First-principles data

Calculations on subsurface interstitial N under the Rh(111) surface (the most weakly bound atom of an adsorbed layer of 5.3 N atoms/nm² (3 per cell), with the others left on the surface, most stable site 2.15 to 4.3 Å deep) with BEEF-vdW on rescaled rev-vdW-DF2 geometries (remark: the same calculation in rev-vdW-DF2 missed its lab check on pure metals) yield an energy relative to N on the surface of 1.81 eV.

Calculations on subsurface nitrogen occupying an interstitial position in Si-terminated tetragonal MoSi2(112) (nitrogen overlayer of 4.8 atoms/nm² (4 per cell), most loosely bound atom at its most stable interstitial site within a depth of 2.15 Å, others left adsorbed) with rev-vdW-DF2 (remark: this method missed its lab check on pure metals) yield an energy relative to N on the surface of 1.55 eV.

With rev-vdW-DF2, we obtain for subsurface interstitial N under the Al-terminated θ-CuAl2(001) surface (the most weakly bound atom of an adsorbed layer of 5.5 N atoms/nm² (4 per cell), with the others left on the surface, most stable site up to 2.15 Å deep) (remark: this method missed its lab check on pure metals; a whole plane shifted sideways, so it may depend on the slab's size) an energy relative to N on the surface of 0.68 eV.

With rev-vdW-DF2, we obtain for nitrogen interstitial in the subsurface region of RuAl(100) (Al-terminated) (N coverage 9.8 atoms/nm² (7 per cell), most weakly bound atom at its most stable site 2.15–4.3 Å below the surface, the rest staying adsorbed) (remark: this method missed its lab check on pure metals) an energy relative to N on the surface of 1.30 eV.

With BEEF-vdW on rescaled rev-vdW-DF2 geometries, we obtain for atomic nitrogen incorporated interstitially just below the (0001)-oriented Ru surface (nitrogen overlayer of 5.2 atoms/nm² (3 per cell), most loosely bound atom at its most stable interstitial site within a depth of 2.15 Å, others left adsorbed) (remark: the same calculation in rev-vdW-DF2 missed its lab check on pure metals) an energy relative to N on the surface of 1.82 eV.

With r2SCAN+rVV10 on rescaled rev-vdW-DF2 geometries, we obtain for atomic nitrogen incorporated interstitially just below the (110)-oriented Mo surface (nitrogen overlayer of 10.7 atoms/nm² (6 per cell), most loosely bound atom at its most stable interstitial site within a depth of 2.15 Å, others left adsorbed) (remark: the same calculation in rev-vdW-DF2 missed its lab check on pure metals) an energy relative to N on the surface of -0.28 eV.

With r2SCAN+rVV10 on rescaled rev-vdW-DF2 geometries, we obtain for atomic nitrogen incorporated interstitially just below the (111)-oriented Ir surface (nitrogen overlayer of 10.3 atoms/nm² (6 per cell), most loosely bound atom at its most stable interstitial site within a depth of 2.15 Å, others left adsorbed) (remark: the same calculation in rev-vdW-DF2 missed its lab check on pure metals; reference state: metastable, as a structure with two adatoms bonded lies lower) an energy relative to N on the surface of 0.75 eV.

With RPBE on rescaled rev-vdW-DF2 geometries, we obtain for Al/Sc-terminated Al3Sc(111) with N in a subsurface interstitial position (nitrogen overlayer of 4.6 atoms/nm² (4 per cell), most loosely bound atom at its most stable interstitial site within a depth of 2.15 Å, others left adsorbed) (remark: the same calculation in rev-vdW-DF2 missed its lab check on pure metals) an energy relative to N on the surface of 0.16 eV.